Compound  Method  Result
orthorhombic LiC(011) on top of monoclinic B<sub>4</sub>C(010), fit 2  r2SCAN+rVV10  shortest distance across the interface 1.52 Å
Pa-3 ZnSe2(100) on F-43m AlSb(100)  r2SCAN+rVV10  shortest distance across the interface 2.47 Å; interface dipole Δ -0.841 eV
rhombohedral Ti<sub>5</sub>Al<sub>2</sub>C<sub>3</sub>(0001) on top of TiO<sub>2</sub>(112) [I4<sub>1</sub>/amd]  r2SCAN+rVV10  shortest distance across the interface 2.04 Å; interface dipole Δ -0.758 eV
Fm-3m Al(100) on P4/nmm BaHBr(001)  r2SCAN+rVV10  shortest distance across the interface 3.11 Å; interface dipole Δ -0.0962 eV
Pnnm Pd2B(010) on Pnma YF3(111)  r2SCAN+rVV10  shortest distance across the interface 2.28 Å; interface dipole Δ 0.305 eV
fcc Ag(110) on top of orthorhombic BaZnF<sub>4</sub>(010)  r2SCAN+rVV10  shortest distance across the interface 2.39 Å; interface dipole Δ 0.868 eV
orthorhombic HfTe<sub>5</sub>(010) on top of hexagonal LiPd(10-10)  r2SCAN+rVV10  shortest distance across the interface 2.58 Å; work function of HfTe<sub>5</sub> minus that of LiPd 0.168 eV
cubic CoSi(100) on top of TiO<sub>2</sub>(100) [P4<sub>2</sub>/mnm]  r2SCAN+rVV10  shortest distance across the interface 1.78 Å; interface dipole Δ -0.865 eV